Calculated properties

As1 Bi1 Cs3 Na2 Rb1 (No. 156) by DFT (r2SCAN) → ΔH_f -0.47 eV atom⁻¹
P1 Ta1 Ti1 (No. 62) by DFT (r2SCAN) → ΔH_f -0.99 eV atom⁻¹
Be3 Cd1 S3 Se1 (No. 25) by PET-OMat-S (machine-learned potential) → ΔH_f -0.84 eV atom⁻¹
Sn4GeSi3 (Amm2) by MACE-MPA-0 (machine-learned potential) → ΔH_f 0.11 eV atom⁻¹
Pb2 Se3 Sr1 (No. 71) by DFT (r2SCAN) → ΔH_f -1.24 eV atom⁻¹
Bi2 Ni2 P2 Pd2 Zr3 (No. 6) by DFT (r2SCAN) → ΔH_f -0.73 eV atom⁻¹
PrAg2Ga2 (I4/mmm) by PET-OMat-S (machine-learned potential) → ΔH_f -0.40 eV atom⁻¹
C1 N4 Ta3 Zr2 (No. 156) by r2SCAN+SOC → ΔH_f -1.16 eV atom⁻¹
NaAlTe2 (I-42d) by DFT (LDA) → ΔH_f -0.67 eV atom⁻¹
Fe2 Hf3 Ni1 (No. 139), I4/mmm order with 67% unlike pairs by DFT-PBEsol → ΔH_f -0.35 eV atom⁻¹
Ga1 K1 Se2 (No. 122) by DFT (LDA) → ΔH_f -0.91 eV atom⁻¹
Hf1 Pt2 Se6 (No. 12) by rev-vdW-DF2 → ΔH_f -0.66 eV atom⁻¹
C3 Ge1 Si2 (No. 8), Cm order with 50% unlike pairs by PET-OMat-S (machine-learned potential) → ΔH_f -0.05 eV atom⁻¹
C1 Hf1 N1 Ti1 (No. 160) by hybrid DFT (HSE06) (remark: doubtful: it includes the strain energy of another functional's geometry) → ΔH_f -1.49 eV atom⁻¹
PtCuPO2 (Cmc21) by DFT-PBEsol → ΔH_f -0.89 eV atom⁻¹
Li2PtCl6 (Fm-3m) by DFT (r2SCAN) → ΔH_f -1.09 eV atom⁻¹
Cu5Si (C2/m) by SevenNet-l3i5 (machine-learned potential) → ΔH_f -0.05 eV atom⁻¹
Al2 Ga2 In1 Sb5 (No. 9) by hybrid DFT (HSE06) → ΔH_f -0.25 eV atom⁻¹
Mg2 Pb3 S6 Sn1 (No. 156) by TM (remark: doubtful: it includes the strain energy of another functional's geometry) → ΔH_f -0.84 eV atom⁻¹
Ge1 S4 Sc2 (No. 12) by DFT-PBEsol → ΔH_f -1.46 eV atom⁻¹
Ge2 Sc2 Te7 (No. 12) by DFT (r2SCAN) → ΔH_f -0.46 eV atom⁻¹
Cd1 Hg1 Se1 Te1 (No. 129) by DFT-PBEsol → ΔH_f -0.23 eV atom⁻¹
Mg1 N1 Zr3 (No. 221) by MS1 → ΔH_f -0.74 eV atom⁻¹
Co1 Cu10 Ni5 (No. 65) by MACE-MPA-0 (machine-learned potential) → ΔH_f 0.05 eV atom⁻¹
Cr1 Nb3 (No. 123) by RPA@r2SCAN → ΔH_f 0.05 eV atom⁻¹
Fe4 Ga1 Os2 Sn1 (No. 38) by LAK (remark: doubtful: it includes the strain energy of another functional's geometry) → ΔH_f 0.21 eV atom⁻¹
Se1 Te1 W1 (No. 186) by r2SCAN+D3(BJ) → ΔH_f -0.32 eV atom⁻¹
TiMoNiRu5 (Pmm2) by r2SCAN-L (remark: doubtful: it includes the strain energy of another functional's geometry) → ΔH_f -0.10 eV atom⁻¹
As4 B1 Ga1 In2 (No. 121) by r2SCAN+SOC (remark: doubtful: it includes the strain energy of another functional's geometry) → ΔH_f -0.19 eV atom⁻¹
Sb3 Sn1 (No. 139) by revTPSS → ΔH_f -0.01 eV atom⁻¹
S1 Sb2 Sr4 (No. 139) by hybrid DFT (HSE06) → ΔH_f -1.41 eV atom⁻¹
Cs2ZrI6 (Fm-3m) by PET-OMat-S (machine-learned potential) → ΔH_f -1.41 eV atom⁻¹